bare Mo(110) surface versus an amorphous Si$_{3}$N$_{4}$ surface with 4.3 NH$_{2}$ per nm² and 4.3 NH per nm², initial uptake of bis(tert-butylimido)bis(dimethylamido)molybdenum after the inhibitor (dimethylamino)trimethylsilane (100 Pa; a full layer wherever it stays), under 10 Pa of precursor by transition-state theory on rev-vdW-DF2//r²SCAN+rVV10 (no better than guessing on published processes) (remark: this method missed its lab check on sticking probabilities; first steps on ideal surfaces, not a film's selectivity; one patch of a glass that a learned potential made; the limits are for a further step that takes 1 s or no time; the slab has a lower form; this approach missed its lab check on selectivity; uptake on Mo(110) may be too low) => lower bound on log10 of the ratio of uptake rates, Mo(110) to Si$_{3}$N$_{4}$, at 250 °C -8.1, lower bound on log10 of the ratio of uptake rates, Mo(110) to Si$_{3}$N$_{4}$, at 350 °C -9.1, upper end of the range of log10(rate on Mo(110) / rate on Si$_{3}$N$_{4}$) for uptake at 250 °C -7.0, upper end of the range of log10(rate on Mo(110) / rate on Si$_{3}$N$_{4}$) for uptake at 350 °C -6.0